{"compound": "bond scission of adsorbed MoO2F that gives MoOF* and O* on molybdenum (321)", "method": "RPBE//rev-vdW-DF2", "remark": "this method puts whole depositions too far uphill", "reaction energy (each species adsorbed separately) [eV]": -0.35}
{"compound": "bond scission of adsorbed HCHO that gives HCO* and H* on ruthenium (10-15)", "method": "optB88-vdW//rev-vdW-DF2", "remark": "not checked against measurements", "reaction energy (each species adsorbed separately) [eV]": -0.37}